compound; symmetry; system; theory; remark; result
CsCl-type IrAl(110) with one adsorbed H atom per cell; -; 101 Å² surface cell; PBEsol with spin–orbit coupling + Boltzmann transport; "the same calculation in r2SCAN missed its lab check on pure metals; a wider cell would probably scatter more"; "diffuse scattering fraction 1 - p (0 for specular scattering) 0.261; current-direction-averaged slope of film resistivity versus inverse thickness per surface, thick-film limit 11.34 μΩ cm nm; surface-scattering contribution to the resistivity–thickness product per surface, thick-film limit, current along [001] 5.45 μΩ cm nm; surface-scattering contribution to the resistivity–thickness product per surface, thick-film limit, current along [11̄0] 17.07 μΩ cm nm; diffuse-scattering cross-section of a single defect 6.8 Å²; excess ρ·t over the clean surface for a normalized defect density of 1 nm⁻² 2.97 μΩ cm nm"
gas-phase reaction Ru(CO)4(thf) → Ru(CO)3(thf) + CO; -; thf: tetrahydrofuran; a collision-limit estimate on PBE0-D3(BJ); not checked against measurements; "upper-bound log10 k(p→∞) at 200 °C, with k in s⁻¹ 5.2; upper-bound log10 k(p→∞) at 300 °C, with k in s⁻¹ 7.4; upper-bound log10 k(p→∞) at 400 °C, with k in s⁻¹ 8.9"
diamond-cubic Ge; Fd-3m; interstitial Br, in the lowest form on its migration path; r2SCAN; this method missed its lab check; "lowest eigenvalue of the elastic dipole tensor in charge state +1, with the Fermi level at the VBM (positive for lattice expansion) 6.6 eV; second-largest principal value of the elastic dipole tensor Pij at q = +1 with the Fermi level at the valence band edge (positive sign for expansion) 8.6 eV; largest principal value of the elastic dipole tensor in charge state +1 with the Fermi level at the VBM (positive for lattice expansion) 29.3 eV"
Si_Cu substitution at the (101)[010] STGB in θ-CuAl₂; -; segregant areal density 1.08 nm^-2; PBEsol + Landauer transport; "the same calculation in r2SCAN missed its lab check on pure metals' clean boundaries; a lower structure of the clean boundary exists; the solute hardly binds there; the solute's site lies off the boundary plane; may not be converged"; "solute contribution to the specific grain boundary resistance 0.066 fΩ m²; specific resistance (resistance × area) 0.704 fΩ m²; average probability of electron reflection 41.6 %; Landauer G/A 0.5909 ×10¹⁵ S/m²"